Calculated properties

Calculations on an O vacancy near the interface of amorphous Al2O3 on amorphous InGaZn4O7 (0.7 Å into the amorphous Al2O3 from interface 1, at a site bonded to 2 Al + 1 Zn, Fermi level at the VBM of amorphous InGaZn4O7, against O2 molecules) with r²SCAN (remark: one site in one model; includes a wider rearrangement of the stack; not converged with the cell's size; a lower structure may be missing; not checked against measurements) yield a formation energy (charge +2) of 1.23 eV.